When dilute-limit Sn incorporation in monoclinic SnGa11Nb18 in C2 is calculated with r2SCAN, the dopant heat of solution ΔH_sol is 0.06 eV, the ΔV per solute atom is 7.8 Å^3 and the Eb (solute–vacancy) is 0.62 eV.